* Sc5InN6 (Pmmm): DFT-HSE06 calculated widest DOS gap near the Fermi level E_F 1.491 eV, calculated HOMO-LUMO gap 1.491 eV
* Ba2Bi2Se5 (P-3m1), neutral Ba vacancy, 36-atom cell: HSE06+D3(BJ) calculated widest DOS gap near the Fermi level E_F 1.106 eV, calculated HOMO-LUMO gap 0.100 eV
* orthorhombic ordered In0.25Ga0.75Se (Pmm2), I replacing Se (site 2 of 4), 1 in 16: HSE06+D3(BJ) calculated widest DOS gap near the Fermi level E_F 1.122 eV, calculated HOMO-LUMO gap 0.000 eV
* rhombohedral Ba3W2O9 (R-3c): PBEsol+SOC calculated widest DOS gap near the Fermi level E_F 3.419 eV, calculated HOMO-LUMO gap 3.419 eV
* orthorhombic SnClI (Pnma): HSE06@PBE calculated widest DOS gap near the Fermi level E_F 3.125 eV, calculated HOMO-LUMO gap 3.125 eV
* trigonal MgAcReO6 (P312): TM calculated widest DOS gap near the Fermi level E_F 2.020 eV, calculated HOMO-LUMO gap 2.020 eV
* monoclinic Mg2Cd3ZnSe6 (Cm), Al replacing Cd (site 2 of 3), 1 in 9: DFT-HSE06 calculated widest DOS gap near the Fermi level E_F 2.170 eV, calculated HOMO-LUMO gap 0.000 eV
* monoclinic Li4NbFe3O12 (P2), Ru replacing Fe (site 2 of 3), 1 in 6: DFT-HSE06 (remark: not the ground state; doubtful: the run may have ended in a false, metastable or unconverged electronic or spin state) calculated widest DOS gap near the Fermi level E_F 1.018 eV, calculated HOMO-LUMO gap 1.018 eV, total spin magnetic moment of the cell 16 Bohr magnetons, maximum site-projected spin moment 2.791 Bohr magnetons